Computed values

Calculations on Ca2PtH4 (space group I4/mmm, No. 139) with HSE yield a heat of formation of -0.68 eV per atom.